titanium monosilicide (Pnma, #62), point defect C(i), preferred site, C from CH4 with H2 evolution
functional: PBEsol on rescaled r2SCAN geometries
remark: not checked against measurements
E_sol (no ZPE): 2.85 eV
impurity solution energy after r2SCAN zero-point correction: 2.30 eV

low-density amorphous form of SiO2, one HF molecule, deepest energy well in a single cell, centered 2.65 Å from the closest atom of the undisturbed matrix, with a closest contact of 1.71 Å between H and O
functional: r2SCAN on r2SCAN+rVV10 geometries
remark: not checked against measurements; the glass is a bond-switching model
solution energy (relative to the free gas, negative if bound): -0.37 eV

Si2N2O with an amorphous structure, one Ar atom, deepest energy well in a single cell, centered 2.67 Å from the closest atom of the undisturbed matrix, with a closest contact of 2.79 Å between Ar and O
functional: rev-vdW-DF2 on r2SCAN+rVV10 geometries
remark: not checked against measurements; a learned potential made the glass
solution energy (relative to the free gas, negative if bound): 0.20 eV

ditantalum nitride (P-31m, #162), point defect W(Ta), rich conditions defined by equilibrium with the elemental solids or by vacancy formation energies falling to zero, other intermetallic or compound phases disregarded
functional: optB86b-vdW on r2SCAN geometries
remark: not checked against measurements
W impurity formation energy in the Ta-rich limit, referenced to bulk W: 1.27 eV
W impurity formation energy in the N-rich limit, referenced to bulk W: -0.28 eV

copper dialuminide (I4/mcm, #140), point defect Ta(Al)
functional: RPBE on r2SCAN geometries
remark: not checked against measurements
defect formation energy of dissolved Ta, chemical potentials fixed by bulk Ta and bulk Al: 0.52 eV

Nb4N3 (I4/mmm, #139), point defect Co(N), most favorable crystallographically distinct site
functional: optB86b-vdW on r2SCAN geometries
remark: not checked against measurements
solution energy of Co relative to bulk Co and N2: 5.12 eV

interstitial Tl in organosilicate glass (SiCOH) with a CH3/Si ratio of 2/3, net charge +2, Fermi energy at midgap, cell average over ground-state sites
functional: r2SCAN+rVV10 on r2SCAN geometries
remark: not checked against measurements; the glass is a bond-switching model; charge or spin leaves the guest in some cells
dissolution energy relative to bulk Tl: 4.37 eV
E_sol vs. isolated Tl atom: 2.02 eV

nickel monoaluminide (Pm-3m, #221), point defect Zn(Al), rich conditions defined by equilibrium with the elemental solids or by vacancy formation energies falling to zero, other intermetallic or compound phases disregarded
functional: optB86b-vdW on r2SCAN geometries
remark: not checked against measurements
Zn impurity formation energy in the Ni-rich limit, referenced to bulk Zn: -0.53 eV
Zn impurity formation energy in the Al-rich limit, referenced to bulk Zn: 0.54 eV